Calculated properties

NbVO5 (P21/m) | MS1 (remark: doubtful: it includes the strain energy of another functional's geometry) | ΔE_mix vs. P21/m V2O5 and P21/m Nb2O5: 29.30 meV per atom